a free-standing (111) film of 5 cation layers cut from monoclinic (P21/c) HfO2, with 3 HCl taken up on each face per 49 Å² cell / r2SCAN+rVV10 (remark: not checked against measurements) / out-of-plane distance between metal-ion layers 1 and 2, numbered from each free surface and averaged over the two 2.827 Å / out-of-plane distance between metal-ion layers 2 and 3, numbered from each free surface and averaged over the two 2.821 Å
SiO₂(101) (α-cristobalite, 4.9 single silanols/nm²), band of the O-H stretch of weakly hydrogen-bonded OH bonded to Si (the lower in wavenumber of 2 such; 2 modes per cell) at the reacting site before the step O-H* + SiMe2(NMe2)2 → O-SiMe2(NMe2)* + HNMe2, 1.6 nm² supercell / rev-vdW-DF2 / mean bond length ⟨r⟩ of the stretching bonds 0.981 Å
H/Ru(0001) (1 ML, fcc hollow), C atom (in C8H21HfO4; bonded to 2 H, O and C; C-O 1.41 Å, C-C 1.52 Å; one of 3 alike) of reacted Hf(OEt)4 (turned into C8H21HfO4 (with H from the slab, on Ru)), coverage = 0.63/nm2 / r2SCAN ΔSCF on r2SCAN+rVV10 geometries (remark: its lab check passed, but had no case like this; other products may be lower) / BE(C 1s) relative to the Fermi edge with single-line experimental calibration 286.00 eV
near-interface V_O at Si(001)/SiO₂, interface model 3, at a depth of 0.4 Å in amorphous SiO₂ from interface 1, 2-fold coordinated by Si / TASK (remark: one site in one model; one charge is only metastable; the same calculation in HSE06 missed its lab check) / Fermi energy relative to the Si VBM at which charge states +2 and 0 are equally stable -1.50 eV / Fermi energy relative to the Si VBM at which charge states +1 and 0 are equally stable -3.06 eV